Calculated properties

CaGeF6 (R-3); r²SCAN; electron density of states mass: 0.68 m_e; effective density of conduction states at 300 K: 1.4e+19 per cm³; distance to the next conduction band: 2.93 eV; hole mass: 39 m_e; hole density of states mass: 44 m_e; effective density of valence states at 300 K: 7.4e+21 per cm³
orthorhombic IrTi₃N (Imma); r²SCAN; plasma frequency: 3.13 eV; rms Fermi velocity: 3.84 ×10⁵ m/s; resistivity times mean free path: 20.7 ×10⁻¹⁶ Ω m²; lowest plasma frequency: 2.82 eV; highest plasma frequency: 3.35 eV; resistivity times mean free path along best axis: 17.8 ×10⁻¹⁶ Ω m²
monoclinic CuRuLa₄ (C2/c); r²SCAN; mean Bader charge (La): 0.94 e; mean Bader charge (Ru): -2.03 e; mean Bader charge (Cu): -1.75 e
cubic HfOSe (P2₁3); r²SCAN; bulk modulus: 141 GPa
LiGaI4 (P21/c); r2SCAN+rVV10 shifted to the HSE06 gap; onset of direct absorption at 1 per μm: 3.60 eV; theoretical onset above band gap: 0.19 eV; onset of direct absorption at 10 per μm: 3.89 eV; direct absorption at 589 nm: 0.00 per μm; efficiency of an ideal solar cell 0.5 μm thick by direct absorption: 0.9 %
trigonal MgYRbBr₆ (P-31c); r2SCAN+rVV10; field gradient Vzz (Mg): -0.134 ×10²¹ V/m²; field gradient's asymmetry (Mg): 0.00; quadrupole coupling size (Mg): 0.644 MHz; highest NQR line (Mg): 0.193 MHz; field gradient Vzz (Br): -9.84 ×10²¹ V/m²; field gradient's asymmetry (Br): 0.34
Sr2EuCu2NbO8 (I4/mcm); r²SCAN; shear modulus: 78.6 GPa; Young's modulus: 199 GPa; Poisson ratio: 0.27; density: 6.45 g/cm³; hydrostatic bulk modulus: 140 GPa; universal anisotropy index: 0.41
tetragonal Pt₄Rh₄Mo (I4/mmm); r²SCAN; interband ε2 (3 eV): 19; interband ε2 (5 eV): 4.8
triclinic C₈H₁₄N₄O (P-1); r2SCAN+rVV10 shifted to the HSE06 gap; onset of direct absorption at 1 per μm: 4.18 eV; theoretical onset above band gap: 0.06 eV; onset of direct absorption at 10 per μm: 4.30 eV; direct absorption at 589 nm: 0.00 per μm; efficiency of an ideal solar cell 0.5 μm thick by direct absorption: 0.0 %
orthorhombic PdZrSc (Cmcm); r²SCAN; reflectance (450 nm): 54 %; reflectance (550 nm): 58 %; reflectance (633 nm): 60 %; reflectance (650 nm): 60 %
monoclinic AgK₂P₄O₁₂ (Cc); r²SCAN; nearest neighbours (P–O): 1.47 Å; nearest neighbours (Ag–O): 2.12 Å; nearest neighbours (K–O): 2.70 Å
rhombohedral Au₆CuBa₂Si (R-3m); r²SCAN; states at the Fermi level per eV per atom of its element (Ba 5d): 0.61; states at the Fermi level per eV per atom of its element (Cu 3d): 0.14; states at the Fermi level per eV per atom of its element (Au 5d): 0.075; states at the Fermi level per eV per atom of its element (Si 3p): 0.37
InTiIrO6 (P42nm); HSE; theoretical band gap: 1.53 eV
orthorhombic ordered Sr₀.₅Ca₁.₅Ga (Pmc2₁); r²SCAN; states at the Fermi level: 0.77 per eV per atom
C11H17N5O5 (C2); r2SCAN+rVV10; electrons per atom (filled shells, C 2p): 2.5; band centre from the valence band top (filled shells, C 2p): -5.78 eV; electrons per atom (filled shells, H 1s): 0.6; band centre from the valence band top (filled shells, H 1s): -6.25 eV; electrons per atom (filled shells, O 2p): 4.7; band centre from the valence band top (filled shells, O 2p): -4.12 eV
monoclinic Sn₃InSr₃ (C2/m); r²SCAN; theoretical band gap: 0.00 eV
K2Zr(AsO4)2 (P-3); r²SCAN; volume: 17.3 Å³/atom
tetragonal CuTiSc₂ (P4/mmm); r²SCAN; width of hyperbolic range: 0.00 eV; mean interband ε2 from 800 to 2500 nm: 36
Na3Er2TmO6 (C2/m); r²SCAN; electron density of states mass: 0.41 m_e; effective density of conduction states at 300 K: 6.6e+18 per cm³; distance to the next conduction band: 1.62 eV; hole mass: 2.7 m_e; hole density of states mass: 7.2 m_e; effective density of valence states at 300 K: 4.9e+20 per cm³
Ba2GaSn6 (Fm-3m); r²SCAN; colour CIELAB (L*): 84; colour CIELAB (a*): -1; colour CIELAB (b*): -1; colour CIELAB (C*): 1
tetragonal Zn₃Pd (I4/mmm); r²SCAN; electrons per atom (filled shells, Pd 4d): 9.6; band centre from the Fermi level (filled shells, Pd 4d): -3.53 eV; electrons per atom (filled shells, Zn 3d): 10; band centre from the Fermi level (filled shells, Zn 3d): -7.70 eV
orthorhombic Mn₆V₅Si (Cmmm); r²SCAN; log moment slope with log volume: 1.59; hydrostatic bulk modulus: 104 GPa
rhombohedral HgRb₄Br₆ (R-3c); r2SCAN+rVV10; formation energy: -1.62 eV/atom
trigonal Ni₂PaAcSi₂ (P-3m1); r²SCAN; states at the Fermi level per eV per atom of its element (Ac 6d): 0.23; states at the Fermi level per eV per atom of its element (Ac 5f): 0.041; states at the Fermi level per eV per atom of its element (Pa 6d): 0.27; states at the Fermi level per eV per atom of its element (Pa 5f): 0.53; states at the Fermi level per eV per atom of its element (Ni 3d): 0.17; states at the Fermi level per eV per atom of its element (Si 3p): 0.16